With GGA-PBEsol, we obtain for O8Zn6Zr (space group Fm-3m, no. 225) a lowest optical-branch frequency at the BZ center (negative for an imaginary mode) of 40.24 1/cm and an optical birefringence (extraordinary minus ordinary) of 0.000.
Calculations on Al2Te5 (space group Cmc2_1, no. 36) (+2% biaxial strain in (001), no Poisson relaxation) with r²SCAN+D3(BJ) yield a lowest optical-branch frequency at the BZ center (negative for an imaginary mode) of 15.61 1/cm.
Calculations on As2GeO5 (space group Cmc21) with GGA-PBEsol yield a lowest optical-branch frequency at the BZ center (negative for an imaginary mode) of 34.26 1/cm, an average electronic part of the relative permittivity of 4.044 and a static refractive index n(0) averaged over directions of 2.011.
With MACE-MPA-0+D3(BJ) (machine-learned potential), we obtain for InK2O4Sc (space group P2/m, no. 10) a lowest optical-branch frequency at the BZ center (negative for an imaginary mode) of 111.0 1/cm.
With GGA-PBEsol, we obtain for Ag2YZn2 (space group I4/mmm, no. 139) ((110) in-plane biaxial strain of -2.4%) a lowest optical-branch frequency at the BZ center (negative for an imaginary mode) of 95.80 1/cm.
Calculations on cubic CdCl3Cs ((001) in-plane biaxial strain of +3%) with SevenNet-0+D3(BJ) (machine-learned potential) yield a lowest optical-branch frequency at the BZ center (negative for an imaginary mode) of 29.35 1/cm.
Calculations on PbBi2TiO6 (space group R3) with HSE06 yield a lowest optical-branch frequency at the BZ center (negative for an imaginary mode) of 71.11 1/cm.
Calculations on LaSTe3Tl2Y (space group Pm, no. 6) with GGA-PBEsol yield a lowest optical-branch frequency at the BZ center (negative for an imaginary mode) of 28.02 1/cm.
Calculations on SnGe2SiTe8 (space group P-4) with r²SCAN+D3(BJ)-ATM yield a lowest optical-branch frequency at the BZ center (negative for an imaginary mode) of 28.54 1/cm.
With SevenNet-0 (machine-learned potential), we obtain for PdSi2Zr2 (space group Immm, no. 71) a lowest optical-branch frequency at the BZ center (negative for an imaginary mode) of 97.54 1/cm.
Calculations on As2In7Sb5 (space group R3m, no. 160) (+1.5% [11-20] uniaxial strain, lateral dimensions fixed) with r²SCAN yield a lowest optical-branch frequency at the BZ center (negative for an imaginary mode) of 21.43 1/cm.
With HSE06, we obtain for CuSe2Y (space group R-3m, no. 166) a lowest optical-branch frequency at the BZ center (negative for an imaginary mode) of 62.61 1/cm.